Calculated properties

Q: What does optB88-vdW give for the (010) surface of Hg2ZnS3 [Cmc21] (10.5 Å film) (remark: doubtful: it includes the strain energy of another functional's geometry)?
A: The surface energy σ is 0.40 J/m².

Q: What does PET-OMAD-S (machine-learned potential) give for the (110) surface of HfZrGe2 [Pmc21] (9.4 Å film)?
A: The surface energy σ is 1.81 J/m².

Task: estimate the PET-OMAD-S (machine-learned potential) result for Sc$_{4}$Ru$_{2}$PdGa(11$\bar{2}$0) [R$\bar{3}$m] (slab thickness = 4.5 Å).
Answer: surface energy σ 1.41 J/m²

Task: estimate the vdW-DF-C09 result for the (110) surface of VCrIrSi [F-43m] (8.2 Å film) (remark: doubtful: it includes the strain energy of another functional's geometry).
Answer: surface energy σ 2.91 J/m²

Task: estimate the PBEsol result for Hf$_{2}$TiN$_{3}$(100) [P2$_{1}$/m] (slab thickness = 16.2 Å).
Answer: surface energy σ 2.89 J/m²

Task: estimate the r2SCAN result for BaCaAu$_{2}$(110) [Fm$\bar{3}$m] (slab thickness = 5.3 Å).
Answer: surface energy σ 0.42 J/m²

Task: estimate the r2SCAN result for CuAu$_{5}$Sn$_{4}$(110) [I4] (slab thickness = 17.8 Å).
Answer: surface energy σ 0.53 J/m²

Task: estimate the HSE06 result for Sc$_{2}$BiO(100) [P4/nmm] (slab thickness = 10.5 Å) (remark: doubtful: it includes the strain energy of another functional's geometry).
Answer: surface energy σ 0.92 J/m²

Q: What does HSE06 give for Au$_{3}$Ag$_{2}$In(100) [Pmmn] (slab thickness = 9.6 Å) (remark: doubtful: it includes the strain energy of another functional's geometry)?
A: The surface energy σ is 0.73 J/m².

Task: estimate the PET-OMAD-S (machine-learned potential) result for MgSc$_{2}$N(10$\bar{1}$0) [P6$_{3}$/mmc] (slab thickness = 8.3 Å).
Answer: surface energy σ 1.34 J/m²

Q: What does r2SCAN give for the (010) surface of Ga2AlB2P5 [Cm] (5.3 Å film)?
A: The surface energy σ is 1.07 J/m².

Q: What does PET-OMat-S+D3(BJ) (machine-learned potential) give for potassium metathioborate(10$\bar{1}$1) [R$\bar{3}$c] (slab thickness = 10.7 Å)?
A: The surface energy σ is 0.28 J/m².